r2SCAN+rVV10 predicts that AcBiLi (P-6m2) has a ħω_p,a of 1.67 eV, a ħω_p,b of 1.67 eV, a plasma energy along the c direction of 1.92 eV and an intraband plasma frequency maximised over crystal directions of 1.92 eV.
r2SCAN+rVV10 gives AuIn₃Pd₄ (P4/mmm) a ħω_p,a of 6.79 eV, a ħω_p,b of 6.79 eV, a plasma energy along the c direction of 6.36 eV and an intraband plasma frequency maximised over crystal directions of 6.79 eV.
r2SCAN+rVV10 gives Pd2Se3 (Pbcn) a ħω_p,a of 3.31 eV, a ħω_p,b of 3.01 eV, a plasma energy along the c direction of 3.44 eV and an intraband plasma frequency maximised over crystal directions of 3.44 eV.
r2SCAN+rVV10 predicts that Au₃GaPd₄ (I4/mmm) has a ħω_p,a of 4.05 eV, a ħω_p,b of 4.05 eV, a plasma energy along the c direction of 4.29 eV and an intraband plasma frequency maximised over crystal directions of 4.29 eV.
r2SCAN+rVV10 predicts that Ge2Sb2S5 (P-3m1) has a ħω_p,a of 0.89 eV, a ħω_p,b of 0.89 eV, a plasma energy along the c direction of 0.69 eV and an intraband plasma frequency maximised over crystal directions of 0.89 eV.
r2SCAN+rVV10 predicts that Bi₂Li₂Sr (P4/nmm) has a ħω_p,a of 5.84 eV, a ħω_p,b of 5.84 eV, a plasma energy along the c direction of 0.80 eV and an intraband plasma frequency maximised over crystal directions of 5.84 eV.
r2SCAN+rVV10 predicts that Mo₂Nb₃ (P-3m1) has a ħω_p,a of 7.28 eV, a ħω_p,b of 7.28 eV, a plasma energy along the c direction of 4.58 eV and an intraband plasma frequency maximised over crystal directions of 7.28 eV.
r2SCAN+rVV10 predicts that rhombohedral AgSbTe₂ has a ħω_p,a of 2.78 eV, a ħω_p,b of 2.78 eV, a plasma energy along the c direction of 2.79 eV and an intraband plasma frequency maximised over crystal directions of 2.79 eV.
r2SCAN+rVV10 predicts that Rh3Bi2S2 (C2/m) has a ħω_p,a of 2.95 eV, a ħω_p,b of 2.53 eV, a plasma energy along the c direction of 2.36 eV and an intraband plasma frequency maximised over crystal directions of 2.96 eV.
r2SCAN+rVV10 predicts that AsHgI₆Rb₂ (Fm-3m) has a ħω_p,a of 2.79 eV, a ħω_p,b of 2.79 eV, a plasma energy along the c direction of 2.79 eV and an intraband plasma frequency maximised over crystal directions of 2.79 eV.
r2SCAN+rVV10 predicts that MoSi2-type Ti2Pd (I4/mmm) has a ħω_p,a of 4.91 eV, a ħω_p,b of 4.91 eV, a plasma energy along the c direction of 4.00 eV and an intraband plasma frequency maximised over crystal directions of 4.91 eV.
r2SCAN+rVV10 predicts that BaPd2Bi (Pmmn) has a ħω_p,a of 4.68 eV, a ħω_p,b of 3.30 eV, a plasma energy along the c direction of 1.73 eV and an intraband plasma frequency maximised over crystal directions of 4.68 eV.
r2SCAN+rVV10 gives AgPdY (Pnma) a ħω_p,a of 4.04 eV, a ħω_p,b of 4.00 eV, a plasma energy along the c direction of 3.46 eV and an intraband plasma frequency maximised over crystal directions of 4.04 eV.
r2SCAN+rVV10 predicts that HfLiS₂ (R3m) has a ħω_p,a of 5.21 eV, a ħω_p,b of 5.21 eV, a plasma energy along the c direction of 1.18 eV and an intraband plasma frequency maximised over crystal directions of 5.21 eV.
r2SCAN+rVV10 predicts that Nb₃Te₂ (I4/mmm) has a ħω_p,a of 4.94 eV, a ħω_p,b of 4.94 eV, a plasma energy along the c direction of 1.53 eV and an intraband plasma frequency maximised over crystal directions of 4.94 eV.
r2SCAN+rVV10 gives KN₄Sr (C2/m) a ħω_p,a of 1.74 eV, a ħω_p,b of 1.53 eV, a plasma energy along the c direction of 1.05 eV and an intraband plasma frequency maximised over crystal directions of 1.85 eV.